Calculated properties

Compound & System & Method & Remark & Core-level Zn 2p3/2 binding energy (from the vacuum level of the adsorbate-free surface, calibrated to one measured line) [eV] \\
\hline
fluorinated wurtzite ZnO(10-10), with 11.9 F per nm² & surface Zn atom (bonded to 2 F and O, and to 2 F of the adsorbate; 2.6 Å below the adsorbate-free surface's top heavy atom) beside reacted MoF6 (split into F5MoO (with O from the slab, on Zn) and F (on Zn)), coverage 0.75 per nm² & r²SCAN ΔSCF on r²SCAN+rVV10 geometries & its lab check passed, but had no case like this; the surface is metastable, as it has a lower form; its calibration, in a metal, may not carry over; other products may be lower & 1028.89 \\